{"formula": "GaAlPAs", "sg": "P3m1", "case": "-1% biaxial strain in the (0001) plane", "xc": "GLLB-SC", "harmonic mean of the directional hole effective masses [m₀]": 0.251}
{"formula": "ordered Hf0.25Zr0.25Ti0.5O2", "sg": "C222", "case": "ε_[001] = -0.8%, uniaxial", "xc": "DFT-PBEsol", "remark": "doubtful", "harmonic mean of the directional hole effective masses [m₀]": 2.588}
{"formula": "Pb3Mg3S2Se4", "sg": "P4mm", "xc": "DFT (r2SCAN)", "harmonic mean of the directional hole effective masses [m₀]": 0.333}
{"formula": "B8 BaO", "case": "ε_[1-100] = -0.8%, uniaxial", "xc": "DFT-PBEsol", "remark": "doubtful", "harmonic mean of the directional hole effective masses [m₀]": 0.911}
{"formula": "In2GaAl3N6", "sg": "Cm", "xc": "DFT (LDA)", "harmonic mean of the directional hole effective masses [m₀]": 0.624}
{"formula": "ordered In0.5Al0.5N", "sg": "P3m1", "xc": "DFT-PBE", "harmonic mean of the directional hole effective masses [m₀]": 0.427}
{"formula": "YScAl2N4", "sg": "Pmm2", "xc": "LAK", "harmonic mean of the directional hole effective masses [m₀]": 0.441}
{"formula": "LiCaHSiO4", "sg": "P2_1", "xc": "rSCAN", "harmonic mean of the directional hole effective masses [m₀]": 1.614}
{"formula": "InSc3O6", "sg": "Cm", "xc": "DFT-PBEsol", "harmonic mean of the directional hole effective masses [m₀]": 2.665}
{"formula": "Sr2CaTi3O9", "sg": "P4/mmm", "case": "at 3 gigapascals", "xc": "AM05", "remark": "doubtful", "harmonic mean of the directional hole effective masses [m₀]": 1.110}
{"formula": "ordered ZnS0.6Se0.4", "sg": "Cm", "xc": "DFT (r2SCAN)", "harmonic mean of the directional hole effective masses [m₀]": 0.356}
{"formula": "MgCd5S6", "sg": "P31m", "xc": "DFT-PBEsol", "harmonic mean of the directional hole effective masses [m₀]": 0.410}
{"formula": "Li5AgO2S", "sg": "P4/mmm", "case": "ε_[100] = -1.5%, uniaxial", "xc": "DFT-PBE", "remark": "doubtful", "harmonic mean of the directional hole effective masses [m₀]": 1.131}
{"formula": "ZnPb3O4", "sg": "P4mm", "xc": "PBE+D3(BJ)", "harmonic mean of the directional hole effective masses [m₀]": 1.937}
{"formula": "Zn2HgS3", "sg": "P3m1", "xc": "DFT-PBE", "harmonic mean of the directional hole effective masses [m₀]": 0.329}
{"formula": "ordered Hg0.5Zn0.5S", "sg": "P6_3mc", "case": "ε_[1-100] = +1.5%, uniaxial", "xc": "PBE+D3(BJ)", "harmonic mean of the directional hole effective masses [m₀]": 0.227, "E_strain [meV per atom]": 0.664, "uniaxial stress (tension positive) [GPa]": 0.617}